{"formula": "Ca2Sb2O7", "sg": "Imma", "case": "Ir substituting for Sb (site 1 of 2), 1 in 8", "xc": "DFT-HSE06", "remark": "doubtful: differences from other cells or methods may come from unequal k-meshes, smearings or other settings", "largest local spin magnetic moment μ_spin [μB]": 1.035}